Calculated properties

Pd-site Co (Co_Pd) in monoclinic PtPdNi₃ (C2/m, #12) (site fraction 1/6) was studied in r2SCAN, where its density of states within about 0.4 eV of the Fermi level equals 1.015 states/eV per atom, its spin polarisation near the Fermi level equals -67.02 %, its net spin moment of the cell equals 20.05 μB and its largest spin moment on one atom equals 2.198 μB.
Within LDA, the (110) facet of tetragonal Sc₄Zr₅ (I4/mmm, #139) (13.5-Å-thick slab) is found to have a density of states within about 0.2 eV of the Fermi level of 1.623 states/eV per atom.
RbTiSe2 (C2/c) was studied in r2SCAN (remark: doubtful), where its hole mass (harmonic mean over directions) equals 4.022 m_e.
monoclinic La₄Ni₃PtSn₂ (Cm, #8) was studied in r2SCAN, where its volume equals 23.6 Å³ per atom.